Within HSE06+rVV10 on r²SCAN+rVV10 geometries, a lone indium (In) atom on free-standing monolayer hexagonal BN with a single B vacancy whose 3 surrounding atoms are O-substituted (remark: the same calculation in r2SCAN+rVV10 missed its lab check) is found to have a binding energy (at its deepest site, against the free atom, positive if bound) of 0.43 eV, an energy relative to the free atom (at the transition state for passing through) of 4.56 eV, an energy relative to an adatom on the pristine sheet (at its deepest site) of -0.13 eV and an energy relative to an adatom on the pristine sheet (at the transition state for passing through) of 4.87 eV.
1H-WS₂ monolayer, free-standing, with two side-by-side S vacancies in the upper S plane and one Mo atom was studied in HSE06+rVV10 on r²SCAN+rVV10 geometries (remark: the same calculation in r2SCAN+rVV10 missed its lab check), where its binding energy (at its deepest site, against the free atom, positive if bound) equals 4.01 eV, its energy relative to the free atom (at the transition state for passing through) equals 0.27 eV, its energy relative to an adatom on the pristine sheet (at its deepest site) equals -3.22 eV and its energy relative to an adatom on the pristine sheet (at the transition state for passing through) equals 1.07 eV.
one Co atom on a free-standing octahedral (1T) HfS₂ monolayer missing one S atom from the upper face and a nearest S atom from the lower face was studied in HSE06+rVV10 on r²SCAN+rVV10 geometries (remark: the same calculation in r2SCAN+rVV10 missed its lab check; may not be converged), where its binding energy (at its deepest site, against the free atom, positive if bound) equals 3.63 eV, its energy relative to the free atom (at the transition state for passing through) equals -2.11 eV, its energy relative to an adatom on the pristine sheet (at its deepest site) equals -0.95 eV and its energy relative to an adatom on the pristine sheet (at the transition state for passing through) equals 0.57 eV.
Within r²SCAN+rVV10, one In atom on a free-standing trigonal-prismatic (1H) MoSe₂ monolayer with two adjacent Se top-bottom pairs missing (remark: this method missed its lab check) is found to have a binding energy (at its deepest site, against the free atom, positive if bound) of 2.74 eV, an energy relative to the free atom (at the transition state for passing through) of -2.13 eV, an energy relative to bulk In (at its deepest site) of -0.10 eV, an energy relative to bulk In (at the transition state for passing through) of 0.52 eV, an energy relative to an adatom on the pristine sheet (at its deepest site) of -1.53 eV and an energy relative to an adatom on the pristine sheet (at the transition state for passing through) of -0.92 eV.
Within r²SCAN, the substitutional Si-S pair (both on Cu sites) in copper (space group Fm3̄m, no. 225) (supercell with 108 lattice sites) (remark: this method missed its lab check on indium's pairs in Cu and Ag) is found to have a binding energy (of the most stable configuration found, positive if they attract) of 0.032 eV.
one Ga atom on free-standing monolayer 1H-MoSe2 with two neighbouring empty Se columns was studied in rev-vdW-DF2 on r²SCAN+rVV10 geometries (remark: the same calculation in r2SCAN+rVV10 missed its lab check), where its binding energy (at its deepest site, against the free atom, positive if bound) equals 2.97 eV, its energy relative to the free atom (at the transition state for passing through) equals -2.82 eV, its energy relative to an adatom on the pristine sheet (at its deepest site) equals -1.85 eV and its energy relative to an adatom on the pristine sheet (at the transition state for passing through) equals -1.70 eV.
Within RPBE on r²SCAN+rVV10 geometries, one Ti atom on free-standing graphene with a six-atom hole (one ring) whose 6 rim atoms are replaced by N (remark: the same calculation in r2SCAN+rVV10 missed its lab check) is found to have a binding energy (at its deepest site, against the free atom, positive if bound) of 6.14 eV and an energy relative to an adatom on the pristine sheet (at its deepest site) of -5.02 eV.
one Ru atom on free-standing monolayer 1H-WSe2 with one Se vacancy in the upper face was studied in HSE06+rVV10 on r²SCAN+rVV10 geometries (remark: the same calculation in r2SCAN+rVV10 missed its lab check), where its binding energy (at its deepest site, against the free atom, positive if bound) equals 4.79 eV, its energy relative to the free atom (at the transition state for passing through) equals -0.69 eV, its energy relative to an adatom on the pristine sheet (at its deepest site) equals -2.84 eV and its energy relative to an adatom on the pristine sheet (at the transition state for passing through) equals 1.25 eV.
one Na atom on a substrate-free GaS single layer with an isolated S vacancy in the uppermost S plane was studied in r²SCAN+rVV10 (remark: this method missed its lab check), where its binding energy (at its deepest site, against the free atom, positive if bound) equals 1.94 eV, its energy relative to the free atom (at the transition state for passing through) equals 1.34 eV, its energy relative to bulk Na (at its deepest site) equals -0.80 eV, its energy relative to bulk Na (at the transition state for passing through) equals 2.47 eV, its energy relative to an adatom on the pristine sheet (at its deepest site) equals -1.07 eV and its energy relative to an adatom on the pristine sheet (at the transition state for passing through) equals 2.20 eV.
Within RPBE on r²SCAN+rVV10 geometries, an isolated Bi atom on unsupported graphene with a divacancy whose rim has 4 C sites occupied by O (remark: the same calculation in r2SCAN+rVV10 missed its lab check) is found to have a binding energy (at its deepest site, against the free atom, positive if bound) of -0.11 eV, an energy relative to the free atom (at the transition state for passing through) of 2.71 eV, an energy relative to an adatom on the pristine sheet (at its deepest site) of 0.00 eV and an energy relative to an adatom on the pristine sheet (at the transition state for passing through) of 2.59 eV.
one Au atom on suspended single-layer 1H-MoS₂ containing one Mo vacancy was studied in r²SCAN+rVV10 (remark: this method missed its lab check), where its binding energy (at its deepest site, against the free atom, positive if bound) equals 4.27 eV, its energy relative to the free atom (at the transition state for passing through) equals -4.02 eV, its energy relative to bulk Au (at its deepest site) equals -0.45 eV, its energy relative to bulk Au (at the transition state for passing through) equals -0.20 eV, its energy relative to an adatom on the pristine sheet (at its deepest site) equals -3.22 eV and its energy relative to an adatom on the pristine sheet (at the transition state for passing through) equals -2.98 eV.
a single Mo atom on unsupported pristine trigonal-prismatic (1H) monolayer MoS₂ at 4% equibiaxial tensile strain was studied in r²SCAN+rVV10 (remark: this method missed its lab check), where its binding energy (at its deepest site, against the free atom, positive if bound) equals 3.20 eV and its energy relative to bulk Mo (at its deepest site) equals 2.79 eV.